First-principles data

When the reaction Ru(C6H6)* → Ru(cyclo[CCHCHCHCHCH])* + H* on Ru(10-15) is calculated with harmonic transition-state theory on RPBE//rev-vdW-DF2 (remark: the barrier may be too low, as DFT didn't follow the whole path), the log10 of the forward rate constant in s⁻¹ at 200 °C is 2.0, the log10 of the forward rate constant in s⁻¹ at 300 °C is 3.9, the log10 of the forward rate constant in s⁻¹ at 400 °C is 5.3 and the log10 of the reverse rate coefficient in s⁻¹ per surface site at 300 °C, for unit coverages of the reacting species is 4.9.

When scission of surface-bound Mo(CH2CHCHCH2)3 into surface-bound Mo(CH2CHCHCH2)2 and CH2CHCHCH2 on Mo(110) is calculated with harmonic transition-state theory on r²SCAN+rVV10//rev-vdW-DF2 (remark: the same calculation in rev-vdW-DF2 missed its lab check on barriers; the barrier may be far too high, as the path may not begin at the reactant's lowest pose; no saddle, as the path falls straight to the products), the log10 of the forward rate constant in s⁻¹ at 200 °C is 1.7, the log10 of the forward rate constant in s⁻¹ at 300 °C is 3.5, the log10 of the forward rate constant in s⁻¹ at 400 °C is 4.7, the log10 of the reverse rate coefficient in s⁻¹ per surface site at 300 °C, for unit coverages of the reacting species is -5.2 and the common logarithm of the reaction probability per molecule striking the surface from the gas at 300 °C is 0.0.